{"compound": "gas-phase DEA reaction SnF2Cl2 + e⁻ → SnF2Cl + Cl⁻", "method": "ωB97M-V//ωB97X-D3(BJ)", "remark": "not checked against measurements", "thermodynamic threshold energy at 0 K [eV]": -0.02}
{"compound": "bare TiN(100) surface", "system": "reaction Ru(chd)(CO)3 → C9H7O3Ru* + H* (by C-H scission, on the surface's metal atoms; Ru(chd)(CO)3 = tricarbonyl(1,3-cyclohexadiene)ruthenium) at a full inhibitor layer of butylphosphonic acid (bound by BuPO3H2 → PC4H10O3* + ½ H2; 5.6 per nm²), less one molecule per cell,, 1.78 nm² periodic slab, gas held at 10 Pa", "method": "transition-state theory on optB88-vdW//r²SCAN+rVV10", "remark": "not checked against measurements; from a constrained structure, not a true saddle; the final products' energy is unknown; with estimated vibrations", "log10 of the net rate per site in s⁻¹ at 150 °C, ignoring competing reactions": -36.8, "log10 of the net rate per site in s⁻¹ at 250 °C, ignoring competing reactions": -30.2, "log10 of the net rate per site in s⁻¹ at 350 °C, ignoring competing reactions": -25.6}
{"compound": "amorphous In-Zn oxide (In:Zn = 1:2)", "system": "O atom (bonded to 3 In and 2 Zn; 2.98 Å from the defect) at interstitial H (charge -1; as a hydroxyl; nearest metals Zn at 2.4 Å, Zn at 2.5 Å, In at 2.6 Å, In at 2.6 Å and In at 2.8 Å)", "method": "r²SCAN", "remark": "not checked against measurements; a learned potential made the glass; it may ionize in a larger cell; metals trap two of the electrons, and in HSE06 such forms are almost never as stable as charge +1; includes a lasting rearrangement of the glass; without the cell's charged background, about 0.2 eV higher per unit of positive charge; with the core hole its sign may differ", "O 1s BE shift (initial state only) vs. mean O BE of the defect-free film [eV]": -0.43, "initial-state O 1s core-level binding energy shift relative to the same atom in the defect-free structure [eV]": -0.11}
{"compound": "a free-standing (0001) film of 4 cation layers cut from wurtzite (P63mc) GaN", "system": "2×2 cell, with 1 × (N³⁻ added on the positive face and N³⁻ taken off on the negative face) per 35 Å² cell", "method": "r²SCAN+rVV10", "remark": "not checked against measurements", "average net cation charge from Bader analysis in cation layer 1, counted from the face with positive bound charge [e]": 1.55, "average net cation charge from Bader analysis in cation layer 2, counted from the face with positive bound charge [e]": 1.61, "average net cation charge from Bader analysis in cation layer 3, counted from the face with positive bound charge [e]": 1.62, "average net cation charge from Bader analysis in cation layer 4, counted from the face with positive bound charge [e]": 1.48}
{"compound": "F on O's site in amorphous Ga-Zn oxide (Ga:Zn = 1:1)", "system": "at an O site originally bonded to Ga at 1.83 Å, Ga at 1.88 Å, Zn at 1.99 Å, Fermi level at the conduction band minimum, against ½F2 and ½O2", "method": "r²SCAN", "remark": "a learned potential made the glass; not checked against measurements; one site in one model; includes a lasting rearrangement of the glass", "E_form, charge state -1 [eV]": 0.22}
{"compound": "amorphous In-Ga-Zn oxide (In:Ga:Zn = 4:2:3)", "system": "O atom (bonded to 2 In and 2 Zn; 3.82 Å from the defect) at interstitial H (charge +1; as a hydroxyl; nearest metals Zn at 2.4 Å, Zn at 2.5 Å, Ga at 2.6 Å, In at 2.7 Å and In at 2.8 Å)", "method": "HSE06 on r²SCAN geometries", "remark": "such values missed their lab check; a learned potential made the glass", "nuclear quadrupole coupling constant C_Q of ¹⁷O [MHz]": 3.16}
{"compound": "amorphous InGaZnO4 quenched at 3 K/ps", "system": "O atom (bonded to 1 In, 1 Ga and 1 Zn; 3.20 Å from the defect) at interstitial H (charge -1; as a hydroxyl; nearest metals Ga at 2.3 Å, Ga at 2.5 Å, In at 2.7 Å, In at 2.9 Å and Ga at 2.9 Å)", "method": "r²SCAN", "remark": "not checked against measurements; a learned potential made the glass; it may ionize in a larger cell; metals trap two of the electrons, and in HSE06 such forms are almost never as stable as charge +1; includes a lasting rearrangement of the glass; without the cell's charged background, about 0.2 eV higher per unit of positive charge; with the core hole its sign may differ", "O 1s BE shift (initial state only) vs. mean O BE of the defect-free film [eV]": 0.17, "initial-state O 1s core-level binding energy shift relative to the same atom in the defect-free structure [eV]": -0.21}
{"compound": "gas-phase reaction AlH2I → AlH + HI", "method": "RPBE//PBE0-D3(BJ)", "remark": "the same calculation in ωB97M-V missed its lab check", "molar reaction enthalpy at 298 K [kJ mol⁻¹]": 242.4}
{"compound": "the reaction SiH2F* → SiH2* + F* on Ir(211)", "method": "optB88-vdW//rev-vdW-DF2", "remark": "the same calculation in rev-vdW-DF2 missed its lab check; a pose with a barely broken bond is lower", "barrier height from the adsorbed reactant to the transition state [eV]": 0.89}
{"compound": "alpha-quartz germanium dioxide", "space_group": "P3121", "system": "V_Ge, defect charge of 0", "method": "r²SCAN", "net Bader charge of one oxygen atom located 3.3 Å from the center of the defect, for the higher-valued of 2 kinds of site there [e]": -1.22, "2-atom average of the O net atomic charge (Bader) at 3.4 Å from the defect center [e]": -1.27, "Bader effective charge of an individual Ge atom at a distance of 3.4 Å from the defect center [e]": 2.48, "Bader effective charge of an individual O atom at a distance of 3.5 Å from the defect center [e]": -1.25, "Bader effective charge of an individual Ge atom at a distance of 3.6 Å from the defect center [e]": 2.47, "Bader effective charge of an individual O atom at a distance of 3.9 Å from the defect center [e]": -1.25}
{"compound": "Si0.5Ge0.5(100)-(2×1) slab whose dimer atoms each carry one H", "system": "Ge atom (in Cl3Ge; bonded to 3 Cl, and to Ge of the surface) of reacted GeCl4 (split into Cl3Ge (on Ge) and Cl (on Si)), at a coverage of 0.82/nm²", "method": "HSE06 ΔSCF on r²SCAN+rVV10 geometries", "remark": "its lab check passed, but had no case like this; one random arrangement of the alloy; a 3p hole stands in for the 3d one; other products may be lower", "Ge 3d5/2 XPS peak position on a binding-energy scale zeroed at the adsorbate-free surface's vacuum level and calibrated with one measured line [eV]": 36.02, "Ge 3d5/2 chemical shift referenced to the substrate's own Ge 3d5/2 line [eV]": 2.34}
{"compound": "amorphous GaZnO_x (Ga/Zn = 5/1)", "system": "Ga atom (with a share of the trapped electrons; neighbours O at 1.90, 1.92 and 1.93 Å; nearest metal Ga at 2.45 Å; 1.87 Å from the defect) at an O vacancy (charge 0; the missing O was bonded to 3 Ga; nearest metals Ga at 1.5 Å, Ga at 1.9 Å, Ga at 2.5 Å, Ga at 3.1 Å and Ga at 3.5 Å)", "method": "r²SCAN", "remark": "such values missed their lab check; a learned potential made the glass", "C_Q(⁷¹Ga) [MHz]": -27.7, "quadrupolar asymmetry parameter ηQ": 0.81}
{"compound": "layered hexagonal (held flat) Al0.75Sc0.25N with Y on 16.7% of the cation sites", "system": "clamped to the wurtzite phase's (0001) plane at -3% biaxial strain, one quasi-random Al28Sc12Y8N48 cell", "method": "r²SCAN+rVV10", "average effective coordination number of Al": 3.3, "average bond length lav of Al [Å]": 1.827, "average effective coordination number of Y": 4.3, "average bond length lav of Y [Å]": 2.183, "average effective coordination number of Sc": 4.0, "average bond length lav of Sc [Å]": 2.039}
{"compound": "amorphous In-Ga oxide (In:Ga = 1:5)", "system": "11 O atoms (those within 4 Å of the defect) at an O vacancy (charge 0; the missing O was bonded to 1 In and 3 Ga; nearest metals Ga at 1.3 Å, In at 2.2 Å, Ga at 2.4 Å, Ga at 3.0 Å and In at 3.5 Å)", "method": "r²SCAN", "remark": "not checked against measurements; a learned potential made the glass", "average initial-state O 1s core-level binding energy shift relative to the same atoms in the defect-free structure [eV]": -0.11}
{"compound": "a-SiO2 with a surface OH coverage of 4.1 per nm²", "system": "inhibitor layer of methoxytrimethylsilane (bound by SiMe3(OMe) + H* → SiC3H9* + CH4O), 0.7 molecules per nm² in a 1.45 nm² surface cell", "method": "r²SCAN+rVV10", "remark": "one patch of a glass that a learned potential made; the slab has a lower form; this layer may not form", "surface coverage θ from the molecules' van der Waals radii": 0.20, "maximum opening diameter [Å]": 10.2, "mean height of the topmost atoms of the molecules above the surface [Å]": 2.7}
{"compound": "a-In–Ga–Zn–O with cation ratio In:Ga:Zn = 1:2:1", "system": "Zn atom (neighbours O at 1.92, 1.94, 2.05 and 2.23 Å; nearest metal Zn at 2.90 Å; 2.14 Å from the defect) at an O vacancy (charge +1; the missing O was bonded to 1 In, 1 Ga and 1 Zn; nearest metals Ga at 1.9 Å, In at 2.1 Å, Zn at 2.1 Å, Zn at 3.4 Å and Ga at 3.5 Å)", "method": "r²SCAN", "remark": "not checked against measurements; a learned potential made the glass; the isotropic part lacks core polarization; this form is never the stable one in HSE06", "⁶⁷Zn isotropic hf coupling [MHz]": 27.3, "⁶⁷Zn hyperfine principal value (smallest in magnitude) [MHz]": 25.1, "zinc-67 principal hyperfine parameter A of intermediate magnitude [MHz]": 26.0, "largest-magnitude principal component of the zinc-67 hyperfine interaction [MHz]": 31.0}
{"compound": "one Ir atom on free-standing graphene with a four-atom hole (one C and its three neighbours) whose 6 rim atoms each carry one H", "method": "rev-vdW-DF2 on r²SCAN+rVV10 geometries", "remark": "the same calculation in r2SCAN+rVV10 missed its lab check", "transition-state energy for penetration relative to the free atom [eV]": -2.24, "ETS for penetration vs. adatom on the pristine sheet [eV]": -0.74}
{"compound": "α-PbO2-type TiO2 with 1 In for Ti and 1 Ta for Ti in 8 formula units", "system": "lowest arrangement found, stress-free", "method": "r²SCAN+rVV10", "remark": "this method missed its lab check; these methods wrongly put other TiO2 phases below rutile; the α-PbO2-type cell's phonons weren't tested", "total energy with respect to the rutile phase [meV per formula unit]": -48.3}
{"compound": "dissociative (e,2e) ionization of gas-phase La(NH2) to La⁺ and neutral NH2", "method": "r²SCAN-D4//ωB97X-D3(BJ)", "remark": "not checked against measurements; an atom's spin-orbit lowering may be too small", "thermodynamic threshold energy at 0 K [eV]": 9.36}
{"compound": "surface reaction CHNH_ads → CNH_ads + H_ads on C54-type TiSi2(131) terminated by both Si and Ti atoms (axis convention a < b < c)", "method": "r²SCAN+rVV10//rev-vdW-DF2", "remark": "not checked against measurements", "reaction energy E_rxn, non-interacting separate adsorbates [eV]": 0.58}
{"compound": "amorphous Cu65P35", "system": "melt-quenched", "method": "r²SCAN on PBEsol geometries", "remark": "a learned potential made the glass", "Cu share of the Fermi-level PDOS (approx.) [%]": 71, "P share of the Fermi-level PDOS (approx.) [%]": 29}
{"compound": "cubic BAs", "space_group": "F-43m", "system": "interstitial Co, in the growth that favours it most, with chemical potentials relative to the elements of -1.16 eV for Co", "method": "r²SCAN with HSE06 band edges", "remark": "a lower state may be missing; not checked against measurements", "formation energy at the VBM for charge state +1 [eV]": 3.45, "formation energy at the VBM for charge state 0 [eV]": 4.42, "formation energy at the VBM for charge state -1 [eV]": 6.00, "formation energy with the Fermi level at midgap [eV]": 4.36}
{"compound": "the gas-phase abstraction SiHCl3 + CH3 → SiCl3 + CH4", "method": "CCSD(T)//ωB97X-D3(BJ)", "remark": "the same calculation in ωB97M-V missed its lab check on activation energies", "activation enthalpy ΔH‡ at 298 K for the doublet pathway from isolated reactants [kJ mol⁻¹]": 28.6}
{"compound": "the reaction ScCp3* → ScCp2* + (Cp)* on Al/Sc-terminated Al3Sc(111)", "method": "harmonic transition-state theory on r²SCAN+rVV10//rev-vdW-DF2", "remark": "the same calculation in rev-vdW-DF2 missed its lab check on barriers; no saddle, as the path falls straight to the products", "200 °C forward rate constant, log10(k/s⁻¹)": 11.3, "300 °C forward rate constant, log10(k/s⁻¹)": 11.4, "400 °C forward rate constant, log10(k/s⁻¹)": 11.5, "log10(k_rev/s⁻¹) at 300 °C, per site at unit coverages": 3.8, "log10 γ at 300 °C, γ = reaction probability per gas-surface collision": 0.0}
{"compound": "m-ZrO2 (-101) slab in vacuum (P21/c, 8 cation layers)", "system": "uncapped, biaxial strain: -3%", "method": "r²SCAN+rVV10", "remark": "not checked against measurements", "surface energy (mean of both faces, relative to the equally strained crystal) [J/m^2]": 1.63, "relative energy (unstrained monoclinic P21/c bulk taken as zero) [meV per cation]": 486.9, "total energy of the uncleaved crystal at matching strain relative to that of undeformed monoclinic bulk (space group P21/c) [meV per cation]": 63.6, "size of the vacuum-level shift from one face to the other [eV]": 0.00}
{"compound": "bare Ru(0001)", "system": "reaction Ta(NtBu)(NMe2)3 → C10H26N4Ta* + H* (by C-H scission; Ta(NtBu)(NMe2)3 = (tert-butylimido)tris(dimethylamido)tantalum) at a full inhibitor layer of aniline (bound by aniline → C6H6N* + ½ H2; 1.9 per nm²), 1.57 nm² cell, gas at 10 Pa", "method": "transition-state theory on r²SCAN+rVV10", "remark": "not checked against measurements; assumes that the H is carried off; with estimated vibrations", "log10 of the net rate per site in s⁻¹ at 150 °C, ignoring competing reactions": -0.1, "log10 of the net rate per site in s⁻¹ at 250 °C, ignoring competing reactions": -1.5, "log10 of the net rate per site in s⁻¹ at 350 °C, ignoring competing reactions": -2.4}
{"compound": "gaseous TiMe2", "system": "name: dimethyltitanium", "method": "ωB97M-V//ωB97X-D3(BJ)", "remark": "not checked against measurements", "VIE [eV]": 6.82, "adiabatic ionization potential [eV]": 6.66}
{"compound": "gas-phase dissociative ionization e⁻ + ZnMe(dmp) → Zn(dmp) + CH3⁺ + 2 e⁻", "system": "dmp: 3-dimethylaminopropyl", "method": "ωB97M-V//ωB97X-D3(BJ)", "remark": "not checked against measurements", "thermodynamic threshold energy at 0 K [eV]": 12.96}
{"compound": "Al in place of Hf paired with a vacancy of O at the 180° domain wall on (100) in polar orthorhombic (Pca21) HfO2", "system": "with the tetragonal pattern reversed and the polar layers in register, charge +1, defect at (0, 0, 0) and (0.25, -0.25, 0.25) of the non-polar parent's cell, 3-fold O site, one defect per 51 Å² of wall", "method": "LDA on r²SCAN+rVV10 geometries", "remark": "not checked against measurements; the defect changes its form as the wall passes; a layer can be half reversed, so the wall's places are only nominal; the wall slides freely from some places; the wall is held partway through a step, so it depends on the defects' spacing; uncorrected for its images' field, which can attract the wall", "defect–domain-wall binding energy (positive = attractive) [eV]": 0.954}
{"compound": "cubic silver", "space_group": "Fm-3m", "system": "F trapped at a vacancy, F adjacent to 12 Ag", "method": "PBEsol on rescaled r²SCAN geometries", "remark": "not checked against measurements; it has a very soft mode at the vacancy, so its vibrations are rough", "F–vacancy binding energy (relative to interstitial F, positive for attraction, with r2SCAN ZPE correction) [eV]": 1.64}
{"compound": "gas-phase ion-pair dissociation e⁻ + MoO2Cl → MoO2⁺ + Cl⁻ + e⁻", "method": "CCSD(T)//ωB97X-D3(BJ)", "remark": "not checked against measurements; some of this molecule's thresholds have a large triples correction", "thermodynamic threshold energy at 0 K [eV]": 9.54}
{"compound": "Cu on the Al site at the metastable symmetric Σ5 [001] tilt boundary with (310) boundary plane in θ-CuAl2", "system": "boundary-plane supercell of 0.91 nm² containing one antisite atom", "method": "r²SCAN", "remark": "not checked against measurements", "solute segregation energy to the energetically preferred site from a substitutional site in bulk CuAl2 (negative if bound) [eV]": -0.75}